First-principles data

Q: What does HSE06 give for rhombohedral Zn$_4$Se$_3$S (R3m, no. 160)?
A: The calculated lowest direct bandgap is 2.40 eV, the volumetric mass density is 4.93 g/cm^3 and the formation energy with respect to competing phases is 10 meV/atom.

Q: What does HSE06 give for tetragonal ZnMgTe$_2$ (I-42d, no. 122)?
A: The calculated lowest direct bandgap is 2.79 eV.

Q: What does HSE06+D3 give for hexagonal aluminum monoselenide (P6$_3$/mmc, no. 194)?
A: The calculated lowest direct bandgap is 3.05 eV, the volumetric mass density is 3.69 g/cm^3 and the formation energy with respect to competing phases is 40 meV/atom.

Task: estimate the r2SCANh result for triclinic CuGd$_3$O$_6$ (P-1, no. 2).
Answer: calculated lowest direct bandgap 2.21 eV, calculated E$_{gap}$ with SO coupling 1.87 eV, volumetric mass density 7.88 g/cm^3 and formation energy with respect to competing phases 24 meV/atom

Task: estimate the HSE06 result for tetragonal GaZn$_2$NaSe$_4$ (I-42m, no. 121).
Answer: calculated lowest direct bandgap 2.38 eV

Task: estimate the HSE06 result for hexagonal aluminum carbide (P6$_3$mc, no. 186).
Answer: calculated lowest direct bandgap 2.56 eV, volumetric mass density 2.99 g/cm^3 and formation energy with respect to competing phases 8 meV/atom
In experiments on Al4C3 (hexagonal, R-3m), the density is 2.95 g/cm³ (298 K).

Q: What does HSE06 give for monoclinic HfS$_2$Cl$_2$ (C2/m, no. 12)?
A: The calculated lowest direct bandgap is 2.59 eV.

Q: What does r2SCAN+rVV10 give for monoclinic CsHS$_3$ (P2$_1$, no. 4)?
A: The calculated lowest direct bandgap is 2.26 eV.